Computed values

Mg(Al) (site 3 of 3) in Al3Ga5N6P2 (Cm) (1 in 6) was studied in r²SCAN+SOC, where its mean density of states in a window of roughly ±0.4 eV centred on EF equals 0.055 states/eV per atom. V(Te) (q = 0) (site 2 of 2) in Pt3SeTe5 (P31m) (27-atom cell) was studied in PBEsol, where its mean density of states in a window of roughly ±0.4 eV centred on EF equals 0.424 states/eV per atom. Within SG4, MgZnGa6 (P4/mmm) is found to have a mean density of states in a window of roughly ±0.4 eV centred on EF of 0.365 states/eV per atom. Within PBEsol, a neutral Zr-on-In antisite (site 1 of 2) in Zr12In3Ga (P4/mmm) (32-atom cell) is found to have a mean density of states in a window of roughly ±0.4 eV centred on EF of 1.009 states/eV per atom.